Cu(111)/WSi2(101) / r²SCAN+rVV10 / work of separation: 3.36 J/m^2 / work of adhesion (lesser of the work of separation and twice the metal surface energy): 3.36 J/m^2 / Young–Dupré contact angle: 35 degrees / interface distance d_int: 1.80 angstrom
Cu(100) grown on LuNbO4(010) / r²SCAN+rVV10 (remark: this method failed a lab check: work of separation) / work of separation: 0.83 J/m^2
GaSb(110) grown on KI(110) / r²SCAN+rVV10 / work of separation: 0.20 J/m^2 / shortest interfacial contact distance: 2.76 angstrom / interface dipole barrier: 0.92 eV
Rh(111) on VN(110) (rock salt structure) / r²SCAN+rVV10 / work of separation: 4.00 J/m^2 / work of adhesion (lesser of the work of separation and twice the metal surface energy): 4.00 J/m^2 / Young–Dupré contact angle: 60 degrees / interface distance d_int: 1.95 angstrom
Cu3Ge(001) grown on LaS(100) / r²SCAN+rVV10 / work of separation: 1.81 J/m^2 / shortest interfacial contact distance: 2.57 angstrom / work function of Cu3Ge minus that of LaS: 2.67 eV
Cu2CdSiS4(110) grown on Pd3P2S8(0001) / r²SCAN+rVV10 / work of separation: 0.10 J/m^2 / shortest interfacial contact distance: 2.98 angstrom / interface dipole barrier: 0.15 eV
Pbcn CaB2O4(101) on Fm-3m SrSe(100) / r²SCAN+rVV10 / work of separation: 0.59 J/m^2 / shortest interfacial contact distance: 2.57 angstrom / interface dipole barrier: -0.10 eV
Al3Sc(111)/tetragonal zirconia-structured HfO2(001) / r²SCAN+rVV10 (remark: this method failed its lab check) / work of separation: 1.11 J/m^2 / work of adhesion (lesser of the work of separation and twice the metal surface energy): 1.11 J/m^2 / Young–Dupré contact angle: 105 degrees